[PBE] Cs4CoO4 (P-421c): mass per unit volume = 4.29 g cm⁻³, cohesive energy Ec = 3.44 eV atom⁻¹
[r2SCAN] CaPr3Ga2 (P-3m1): mass per unit volume = 5.89 g cm⁻³, E_compound − E_competing phases = 44 meV atom⁻¹, electronic DOS g(EF) = 0.88 per eV per atom
[PBE] Ba(IO3)2 (C2/c): mass per unit volume = 4.55 g cm⁻³, E_compound − E_competing phases = -149 meV atom⁻¹, cohesive energy Ec = 3.63 eV atom⁻¹; vs lab value: density = 5.23 g/cm³ (293 K)
[PBE] hollandite-type KRu4O8: mass per unit volume = 6.06 g cm⁻³, E_compound − E_competing phases = 0 meV atom⁻¹, cohesive energy Ec = 5.14 eV atom⁻¹, electronic DOS g(EF) = 0.30 per eV per atom
[r2SCAN] BaTe3 (P-421m): mass per unit volume = 5.96 g cm⁻³, E_compound − E_competing phases = 6 meV atom⁻¹, cohesive energy Ec = 3.28 eV atom⁻¹
[r2SCAN] NaSnN (P63mc): mass per unit volume = 4.89 g cm⁻³, E_compound − E_competing phases = 17 meV atom⁻¹, cohesive energy Ec = 3.21 eV atom⁻¹
[PBE] Ca4Rh7As6 (Im-3m): mass per unit volume = 7.46 g cm⁻³, E_compound − E_competing phases = -61 meV atom⁻¹, cohesive energy Ec = 4.68 eV atom⁻¹, electronic DOS g(EF) = 0.39 per eV per atom
[PBE] TaRu3B (Pm-3m): mass per unit volume = 12.23 g cm⁻³, E_compound − E_competing phases = 71 meV atom⁻¹, cohesive energy Ec = 7.25 eV atom⁻¹, electronic DOS g(EF) = 0.27 per eV per atom
[r2SCAN+rVV10] Cs2Se2 (Immm): mass per unit volume = 3.74 g cm⁻³, E_compound − E_competing phases = 43 meV atom⁻¹, cohesive energy Ec = 2.88 eV atom⁻¹
[r2SCAN+U] Li2FeO3 (R3): mass per unit volume = 3.78 g cm⁻³, E_compound − E_competing phases = 71 meV atom⁻¹
[r2SCAN+rVV10] TlAlTi2O6 (Cm): mass per unit volume = 5.32 g cm⁻³, cohesive energy Ec = 6.26 eV atom⁻¹
[r2SCAN] Re2MnB2 (P4/mbm): mass per unit volume = 14.37 g cm⁻³, E_compound − E_competing phases = 64 meV atom⁻¹, cohesive energy Ec = 6.43 eV atom⁻¹, electronic DOS g(EF) = 0.30 per eV per atom